Crystal  Symmetry  Method  Remark  Result  measured
YFeAl  Amm2  r2SCAN  -  total magnetic moment per atom 0.0 Bohr magnetons per atom  YFeAl (MgZn2 type, P63/mmc): saturation moment per atom = 0.033 μB
C8H6AgN3O2  P21/c  r2SCAN+rVV10  -  mean Bader basin volume V_Bader of Ag 23.7 Å³; mean Bader basin volume V_Bader of C 9.2 Å³; mean Bader basin volume V_Bader of O 16.5 Å³; mean Bader basin volume V_Bader of N 11.2 Å³; mean Bader basin volume V_Bader of H 5.8 Å³  -
TiRuGa  I4mm  r2SCAN  -  ρλ along the worst axis 28.9 ×10⁻¹⁶ Ω m²  -
C16H12I2  R-3m  r2SCAN+rVV10  -  heat of formation 0.4 eV/atom  -
EuSn(PO4)2  C2/m  HSE06  -  computed Eg 2.0 eV  -
Sc4MgAgZn2  R-3m  r2SCAN  metallic, and in good metals electrons carry most of the heat  K/μ 1.89; compressional wave velocity 5.22 km/s; vt 2.91 km/s; Debye sound velocity vD 3.24 km/s; θD 356 K; minimum lattice thermal conductivity 0.84 W/mK  -
Gd2Ni12P7  P-6  r2SCAN  metallic, and in good metals electrons carry most of the heat  K/μ 2.32; compressional wave velocity 6.01 km/s; vt 3.14 km/s; Debye sound velocity vD 3.52 km/s; θD 454 K; minimum lattice thermal conductivity 1.3 W/mK  -
Bi5Ga2O12  C2/m  r2SCAN  -  first-neighbor distance r(Ga–O) 1.96 Å; first-neighbor distance r(Bi–O) 2.12 Å  -
Ag25Bi3O18  P-3  r2SCAN  -  silver 4d occupation number per atom 9.7; band center ε_4d − E_VBM of occupied Ag states -3.16 eV; bismuth 6s occupation number per atom 1.5; band center ε_6s − E_VBM of occupied Bi states -8.88 eV; bismuth 6p occupation number per atom 1.3; band center ε_6p − E_VBM of occupied Bi states -4.53 eV  -
CaAl2O4  P21/m  HSE06  -  computed Eg^dir 6.89 eV; computed band gap including spin-orbit coupling 6.89 eV  -
Ti5Sn3P  P63/mcm  r2SCAN  -  ρλ along the worst axis 30.0 ×10⁻¹⁶ Ω m²  -
WMo6Cr  P4/mmm  r2SCAN  -  plasma energy ħω_p 5.27 eV; Fermi-surface rms average of vF 5.83 ×10⁵ m/s; interconnect figure of merit ρλ 11.2 ×10⁻¹⁶ Ω m²; ħω_p,min 5.25 eV; maximum plasma energy ħω_p 5.29 eV; figure of merit ρλ along the optimal transport axis 10.8 ×10⁻¹⁶ Ω m²  -
CeYbSi2O7  C2  r2SCAN+U  -  cerium 5d density of states at the Fermi energy per eV per cerium atom 0.006; cerium 4f density of states at the Fermi energy per eV per cerium atom 4.95; ytterbium 5d density of states at the Fermi energy per eV per ytterbium atom 0.006; ytterbium 4f density of states at the Fermi energy per eV per ytterbium atom 4.69; silicon 3p density of states at the Fermi energy per eV per silicon atom 0.004; oxygen 2p density of states at the Fermi energy per eV per oxygen atom 0.025  -
CsCuPaTe4  P21/m  r2SCAN+rVV10  -  size of the Cu NMR quadrupolar coupling CQ 17.3 MHz; highest pure quadrupole resonance frequency of copper 8.88 MHz  -
Ba2CeUO6  C2/m  r2SCAN+U  -  E_above_hull 0.0 meV/atom; calculated density 7.14 g/cm^3  -
SrCuAg  I-4m2  r2SCAN  -  ħω_p (intraband, unscreened) 4.27 eV; lowest bare plasma energy over all polarisations 3.82 eV; lowest plasmon energy 6.22 eV; −Re(ε)/Im(ε) at a wavelength of 633 nm 0.61; αs (opaque sample) 36 %; T_vis of a 10 nm film 36 %  -